Calculated properties

formula	space group	system	method	result	measured
MoAs	P-6m2	-3% uniaxial strain along [0001]	DFT (r2SCAN)	resistivity times mean free path, ρλ (in the basal plane) 13.74 10⁻¹⁶ Ω m²; resistivity times mean free path, ρλ (along c) 9.962 10⁻¹⁶ Ω m²; energy relative to the unstrained cell 15.14 meV/atom; uniaxial stress, positive in tension -9.979 GPa	-
LaZn3Si	I4mm	-	DFT-PBEsol	resistivity times mean free path, ρλ (in the basal plane) 18.68 10⁻¹⁶ Ω m²; resistivity times mean free path, ρλ (along c) 32.70 10⁻¹⁶ Ω m²; Poisson's ratio (Hill average) 0.235; longitudinal speed of sound in a polycrystal 4.993 km/s; transverse speed of sound in a polycrystal 2.939 km/s; elastic Debye temperature 368.7 K	-
Pd2Si	P4/nmm	-	DFT-PBEsol	resistivity times mean free path, ρλ (in the basal plane) 27.71 10⁻¹⁶ Ω m²; resistivity times mean free path, ρλ (along c) 37.58 10⁻¹⁶ Ω m²; Poisson's ratio (Hill average) 0.358; longitudinal speed of sound in a polycrystal 5.379 km/s; transverse speed of sound in a polycrystal 2.529 km/s; elastic Debye temperature 349.0 K	Pd2Si (P-62m): Debye temperature = 337 K (calorimetric, low-temperature specific heat)
BaGeP	P-6m2	-	DFT (r2SCAN)	resistivity times mean free path, ρλ (in the basal plane) 13.78 10⁻¹⁶ Ω m²; resistivity times mean free path, ρλ (along c) 31.63 10⁻¹⁶ Ω m²	-
TaNbCuNi	P4mm	-	DFT (r2SCAN)	resistivity times mean free path, ρλ (in the basal plane) 12.29 10⁻¹⁶ Ω m²; resistivity times mean free path, ρλ (along c) 27.73 10⁻¹⁶ Ω m²	-
RuIr3	I4/mmm	-	DFT (r2SCAN)	resistivity times mean free path, ρλ (in the basal plane) 3.909 10⁻¹⁶ Ω m²; resistivity times mean free path, ρλ (along c) 4.197 10⁻¹⁶ Ω m²	-
Nb2Rh	I4/mcm	-	DFT-PBEsol	resistivity times mean free path, ρλ (in the basal plane) 14.45 10⁻¹⁶ Ω m²; resistivity times mean free path, ρλ (along c) 14.60 10⁻¹⁶ Ω m²; Poisson's ratio (Hill average) 0.361; longitudinal speed of sound in a polycrystal 5.678 km/s; transverse speed of sound in a polycrystal 2.645 km/s; elastic Debye temperature 346.7 K	-
Sc2In2N	R-3m	-	DFT-PBEsol	resistivity times mean free path, ρλ (in the basal plane) 9.154 10⁻¹⁶ Ω m²; resistivity times mean free path, ρλ (along c) 39.14 10⁻¹⁶ Ω m²; Poisson's ratio (Hill average) 0.377	-
WRuNi2	I-4m2	-	DFT (r2SCAN)	resistivity times mean free path, ρλ (in the basal plane) 11.92 10⁻¹⁶ Ω m²; resistivity times mean free path, ρλ (along c) 7.738 10⁻¹⁶ Ω m²	-
MgLaPd2	P4/mmm	-	DFT-PBEsol	resistivity times mean free path, ρλ (in the basal plane) 14.55 10⁻¹⁶ Ω m²; resistivity times mean free path, ρλ (along c) 9.943 10⁻¹⁶ Ω m²; Poisson's ratio (Hill average) 0.369; longitudinal speed of sound in a polycrystal 3.840 km/s; transverse speed of sound in a polycrystal 1.747 km/s; elastic Debye temperature 217.4 K	-
HfV2	I4/mmm	-	DFT (r2SCAN)	resistivity times mean free path, ρλ (in the basal plane) 7.680 10⁻¹⁶ Ω m²; resistivity times mean free path, ρλ (along c) 14.28 10⁻¹⁶ Ω m²	-
Ta2TiNi	P4mm	keeping the Zr2TiNi lattice	DFT (r2SCAN)	resistivity times mean free path, ρλ (in the basal plane) 10.52 10⁻¹⁶ Ω m²; resistivity times mean free path, ρλ (along c) 21.58 10⁻¹⁶ Ω m²	-
NbTiC2	P4/mmm	keeping the ZrTiC2 lattice	DFT-PBEsol	resistivity times mean free path, ρλ (in the basal plane) 10.21 10⁻¹⁶ Ω m²; resistivity times mean free path, ρλ (along c) 9.873 10⁻¹⁶ Ω m²	-
Ag2LaPtGa	I4mm	-	DFT-PBEsol	resistivity times mean free path, ρλ (in the basal plane) 17.86 10⁻¹⁶ Ω m²; resistivity times mean free path, ρλ (along c) 20.73 10⁻¹⁶ Ω m²; Poisson's ratio (Hill average) 0.344; longitudinal speed of sound in a polycrystal 3.804 km/s; transverse speed of sound in a polycrystal 1.856 km/s; elastic Debye temperature 228.5 K	-
Pt3Au	P-6m2	-	DFT-PBEsol	resistivity times mean free path, ρλ (in the basal plane) 4.751 10⁻¹⁶ Ω m²; resistivity times mean free path, ρλ (along c) 11.99 10⁻¹⁶ Ω m²	-
TaAl	P4/nmm	-	DFT-PBEsol	resistivity times mean free path, ρλ (in the basal plane) 9.501 10⁻¹⁶ Ω m²; resistivity times mean free path, ρλ (along c) 11.97 10⁻¹⁶ Ω m²	-